tetragonal perovskite PTO, wavelength: 1064 | crystal optics for second-harmonic generation (r2SCAN+rVV10's bands, shifted to HSE06's gap) | birefringence at 1064 nm 0.074 | shortest phase-matched harmonic 567 nm